Computed values

the reaction NH2N* → NHN* + H* on Ru(10-15) / harmonic transition-state theory on r2SCAN+rVV10//rev-vdW-DF2 (remark: the same calculation in rev-vdW-DF2 missed its lab check on barriers) / log10(kf/s⁻¹) at 200 °C: 7.5 / log10(kf/s⁻¹) at 300 °C: 8.4 / log10(kf/s⁻¹) at 400 °C: 9.1 / log10 of the reverse rate coefficient in s⁻¹ per surface site at 300 °C, for unit coverages of the reacting species: -1.0